With HSE06, we obtain for triclinic ordered TaAs₁.₂₅P₀.₇₅ (P1, triclinic) (remark: doubtful: it includes the strain energy of another functional's geometry) a formation energy referenced to the C2/m phases of TaAs₂ and TaP₂ of 13.08 meV atom⁻¹.